Compound; System; Theory; Remark; Highest filled level relative to the wurtzite phase's (aligned at the anions) [eV]; Lowest empty level relative to the wurtzite phase's (aligned at the anions) [eV]
hexagonal AlN (layered, sheets fixed flat) with an average Y cation-site occupancy of 16.7% and the dopants in successively filled adjacent layers perpendicular to c; stress-free, Al40Y8N48 cell; HSE06 on r²SCAN+rVV10 geometries; not checked against measurements; 0.51; 0.14